DFT results

Task: estimate the optB86b-vdW on r²SCAN geometries result for solute Mn atoms in RuSi [Pm3̄m] (chemical potentials bounded by the elemental phases or spontaneous vacancy formation, competing compounds not considered) (remark: not checked against measurements).
Answer: equilibrium interstitial diffusion activation energy Q in the Ru-rich limit, measured from its lowest-energy site 6.10 eV and equilibrium interstitial diffusion activation energy Q in the Si-rich limit, measured from its lowest-energy site 6.71 eV

Task: estimate the optB86b-vdW on r²SCAN geometries result for solute Ir atoms in Ta₂N [P3̄1m] (chemical potentials bounded by the elemental phases or spontaneous vacancy formation, competing compounds not considered) (remark: not checked against measurements; a lower, disordered structure isn't counted; this route is in doubt).
Answer: equilibrium interstitial diffusion activation energy Q in the Ta-rich limit, measured from its lowest-energy site 4.76 eV and equilibrium interstitial diffusion activation energy Q in the N-rich limit, measured from its lowest-energy site 6.31 eV

Q: What does r2SCAN meta-GGA give for solute Nb atoms in Ta₄N₅ [I4/m] (chemical potentials bounded by the elemental phases or spontaneous vacancy formation, competing compounds not considered) (remark: not checked against measurements)?
A: The equilibrium interstitial diffusion activation energy Q in the Ta-rich limit, measured from its lowest-energy site is 5.67 eV and the equilibrium interstitial diffusion activation energy Q in the N-rich limit, measured from its lowest-energy site is 7.62 eV.

Task: estimate the r2SCAN meta-GGA result for solute Zn atoms in V₂N [P3̄1m] (chemical potentials bounded by the elemental phases or spontaneous vacancy formation, competing compounds not considered) (remark: not checked against measurements).
Answer: equilibrium interstitial diffusion activation energy Q in the V-rich limit, measured from its lowest-energy site 3.99 eV and equilibrium interstitial diffusion activation energy Q in the N-rich limit, measured from its lowest-energy site 5.63 eV

Q: What does r2SCAN meta-GGA give for solute Rh atoms in TaN [P6̄m2] (chemical potentials bounded by the elemental phases or spontaneous vacancy formation, competing compounds not considered) (remark: not checked against measurements)?
A: The equilibrium interstitial diffusion activation energy Q in the Ta-rich limit, measured from its lowest-energy site is 9.81 eV and the equilibrium interstitial diffusion activation energy Q in the N-rich limit, measured from its lowest-energy site is 12.47 eV.

Q: What does r2SCAN meta-GGA give for solute Mn atoms in Nb₂N [P3̄1m] (chemical potentials bounded by the elemental phases or spontaneous vacancy formation, competing compounds not considered) (remark: not checked against measurements)?
A: The equilibrium interstitial diffusion activation energy Q in the Nb-rich limit, measured from its lowest-energy site is 4.40 eV and the equilibrium interstitial diffusion activation energy Q in the N-rich limit, measured from its lowest-energy site is 5.98 eV.

Q: What does optB86b-vdW on r²SCAN geometries give for solute Li atoms in Ni₃Si [Pm3̄m] (chemical potentials bounded by the elemental phases or spontaneous vacancy formation, competing compounds not considered) (remark: not checked against measurements)?
A: The equilibrium interstitial diffusion activation energy Q in the Ni-rich limit, measured from its lowest-energy site is 3.43 eV and the equilibrium interstitial diffusion activation energy Q in the Si-rich limit, measured from its lowest-energy site is 3.89 eV.

Task: estimate the r2SCAN meta-GGA result for solute Ta atoms in ZrC [Fm3̄m] (chemical potentials bounded by the elemental phases or spontaneous vacancy formation, competing compounds not considered) (remark: not checked against measurements).
Answer: equilibrium interstitial diffusion activation energy Q in the Zr-rich limit, measured from its lowest-energy site 10.81 eV and equilibrium interstitial diffusion activation energy Q in the C-rich limit, measured from its lowest-energy site 11.95 eV

Task: estimate the r2SCAN meta-GGA result for solute Na atoms in MoC [P6̄m2] (chemical potentials bounded by the elemental phases or spontaneous vacancy formation, competing compounds not considered) (remark: not checked against measurements).
Answer: equilibrium interstitial diffusion activation energy Q in the Mo-rich limit, measured from its lowest-energy site 5.56 eV and equilibrium interstitial diffusion activation energy Q in the C-rich limit, measured from its lowest-energy site 5.99 eV

Q: What does RPBE on r²SCAN geometries give for dissolved Ge in Ni2Si [Pnma] (rich limits set by the pure elements or spontaneous vacancies, ignoring other compounds) (remark: not checked against measurements)?
A: The equilibrium interstitial diffusion activation energy Q in the Ni-rich limit, measured from its lowest-energy site is 5.58 eV and the equilibrium interstitial diffusion activation energy Q in the Si-rich limit, measured from its lowest-energy site is 4.03 eV.

Task: estimate the RPBE on r²SCAN geometries result for solute Li atoms in Ti [P6₃/mmc] (remark: the same calculation in r2SCAN missed its lab check; this route is in doubt).
Answer: equilibrium activation enthalpy of interstitial diffusion, with its most stable site as the zero of energy 2.02 eV

Task: estimate the r2SCAN meta-GGA result for dissolved Sb in ZrN [Fm-3m] (rich limits set by the pure elements or spontaneous vacancies, ignoring other compounds) (remark: not checked against measurements).
Answer: equilibrium interstitial diffusion activation energy Q in the Zr-rich limit, measured from its lowest-energy site 9.09 eV and equilibrium interstitial diffusion activation energy Q in the N-rich limit, measured from its lowest-energy site 10.42 eV